First-principles data

formula	case	theory	remark	log10 of the net rate per site in s⁻¹, ignoring competing reactions (150 °C)	log10 of the net rate per site in s⁻¹, ignoring competing reactions (250 °C)	log10 of the net rate per site in s⁻¹, ignoring competing reactions (350 °C)
amorphous SiO2 with 4.1×10¹⁴ OH/cm²	reaction [C2H3O2]* + HfCl4 → Cl* + [C2H3O2]HfCl3 at a full inhibitor layer of acetic acid (bound by AcOH + OH* → C2H3O2* + H2O; 3.4 per nm²), cell footprint 1.45 nm², gas pressure set to 10 Pa	transition-state theory on ωB97M-V//r²SCAN+rVV10	not checked against measurements; an unconfirmed saddle; one patch of a glass that a learned potential made; the separated products may be too high; the slab has a lower form; with estimated vibrations	-1.3	1.3	1.3